DFT results

At the LDA level, hcp Co (P6$_{3}$/mmc, No. 194) shows a magnetic moment of 1.52 Bohr magnetons per atom. When it is measured, the saturation moment per atom is 1.715 μB (hexagonal, near 0 K).
According to PBEsol, HfZr2TiO8 (P-42m) has a lattice parameter a of 5.036 Å, a unit cell dimension c of 5.051 Å, a crystal density of 6.957 g/cm³ and a mean NN distance of 1.992 Å.
At the PBE+U level, V2K3RbF12 (P-4m2) shows an enthalpy of formation of -3.17 eV/atom.
At the r²SCAN level, ZrNbCN (P4/mmm, No. 123) shows a crystal density of 7.456 g/cm³, a mean NN distance of 2.259 Å, a lattice parameter a of 3.194 Å, a unit cell dimension c of 4.587 Å and a Zr-site bond length averaged over the 6 nearest neighbours of 2.270 Å.
At the MACE-MPA-0 (machine-learned potential) level, Li$_{2}$CdSiSe$_{4}$ (I$\bar{4}$, No. 82) shows a C44 of 19.49 GPa.
At the PBEsol level, Ga3AlAs4 (R3m) (+4.5% uniaxial strain along [1-100]) shows a theoretical band-gap energy of 0.26 eV. Measurements on Ga0.75Al0.25As (alloy, F-43m) find a band gap of 1.81 eV (film, 300 K, direct, reflectivity).
At the PET-OMat-S (machine-learned potential) level, HgCdSeTe (P2221) shows a mean atomic volume of 33.4 Å^3/atom.
According to PET-MAD-S 1.6 (machine-learned potential), RbGaCuAs2 (P-4m2) has a mean atomic volume of 26.5 Å^3/atom.